Within PBEsol, Li8Pb3 (C2/m) is found to have a DOS within ~0.4 eV of EF of 0.228 states/eV per atom.
Within LDA, GaAl (R-3m) (biaxially strained by -1.5% in the (0001) plane ({111} in cubic notation)) (remark: doubtful) is found to have a DOS within ~0.4 eV of EF of 0.385 states/eV per atom.
K substituting for V in B2 VRu (Pm-3m) (1 in 16) was studied in PBEsol, where its DOS within ~0.4 eV of EF equals 1.309 states/eV per atom.
Within r²SCAN, Zn7Pd2Sc3 (C2/m) is found to have a DOS within ~0.4 eV of EF of 0.687 states/eV per atom.
Nb3TiC3 (R3m) was studied in rev-vdW-DF2, where its DOS within ~0.4 eV of EF equals 0.482 states/eV per atom.
CrRh7 (Fm-3m) was studied in HSE06, where its DOS within ~0.4 eV of EF equals 0.767 states/eV per atom, its spin polarisation of the electronic states near the Fermi level equals 11.17 % and its highest spin moment of any atom equals 3.388 Bohr magnetons.
Within LDA, P substituting for Ge (site 1 of 3) in Ge3Si3C4 (Imm2) (1 in 15) is found to have a DOS within ~0.4 eV of EF of 0.161 states/eV per atom.
A V_{Pd}^{×} center (12-fold site) in HgPd5P (P4/mmm) (supercell size: 28 atoms) was studied in r²SCAN, where its DOS within ~0.4 eV of EF equals 0.380 states/eV per atom.
A Hf_{Fe} center in iron digermanide (FeGe2) (I4/mcm) (1 of 8 replaced) was studied in PBEsol, where its DOS within ~0.4 eV of EF equals 0.562 states/eV per atom, its spin polarisation of the electronic states near the Fermi level equals -29.22 % and its highest spin moment of any atom equals 1.774 Bohr magnetons.
Within PBEsol, a V_{Sn}^{×} center in PtSnGe (F-43m) (supercell size: 24 atoms) is found to have a DOS within ~0.4 eV of EF of 0.365 states/eV per atom.
Within HSE06, a Hf_{Y} center in YLa2Mg5 (C2/m) (1 of 4 replaced) is found to have a DOS within ~0.4 eV of EF of 0.643 states/eV per atom.
Within r²SCAN, a neutral Ni vacancy in Mg2Ni3In (P63/mmc) (36-atom cell) is found to have a DOS within ~0.4 eV of EF of 0.658 states/eV per atom.
A Ta_{Y} center in ThSi2-type yttrium disilicide (I4_1/amd) (25% Ta substitution) was studied in PBEsol+SOC, where its DOS within ~0.4 eV of EF equals 0.374 states/eV per atom.
Ir4BaSi4 (I4/m) was studied in LDA, where its DOS within ~0.4 eV of EF equals 0.275 states/eV per atom.
Within SG4, a Pd_{Ag}^{×} center in Ag2Pd5Zr (I4/mmm) (supercell size: 32 atoms) is found to have a DOS within ~0.4 eV of EF of 0.393 states/eV per atom.
A V_{Ir}^{×} center in IrRu4 (R-3m) (supercell size: 35 atoms) was studied in HSE06, where its DOS within ~0.4 eV of EF equals 0.831 states/eV per atom.
An Al_{Ti} center in TiZrSeTe3 (Pm) (1 of 4 replaced) was studied in r²SCAN, where its DOS within ~0.4 eV of EF equals 0.279 states/eV per atom.
A V_{Ga}^{×} center in GaAg2GeTe4 (I-4) (supercell size: 32 atoms) was studied in PBEsol, where its DOS within ~0.4 eV of EF equals 0.273 states/eV per atom.
MgLaSn (I4/mmm) was studied in HSE06 (remark: doubtful: the average over energy may be far from the value at the Fermi level itself, and can even change the other way), where its DOS within ~0.4 eV of EF equals 0.385 states/eV per atom.
MgTi2Pd4Zn (R-3m) was studied in r2SCAN+SOC, where its DOS within ~0.4 eV of EF equals 0.772 states/eV per atom.
A neutral Sc vacancy in MgSc3O (Pm-3m) (40-atom cell) was studied in LDA, where its DOS within ~0.4 eV of EF equals 0.784 states/eV per atom.
Ge substituting for Ti in HfZrTi2N4 (P4/mmm) (1 in 8) was studied in SCAN+rVV10, where its DOS within ~0.4 eV of EF equals 0.391 states/eV per atom.
Within HSE06, a V_{O}^{×} center in lead palladium oxide (PbPdO2) (Imma) (supercell size: 32 atoms) (remark: doubtful: the average over energy may be far from the value at the Fermi level itself, and can even change the other way) is found to have a DOS within ~0.4 eV of EF of 0.008 states/eV per atom.
A V_{Te}^{×} center (site 4 of 6) in GaIn6Te6Se (Cm) (supercell size: 42 atoms) was studied in HISS, where its DOS within ~0.4 eV of EF equals 0.290 states/eV per atom.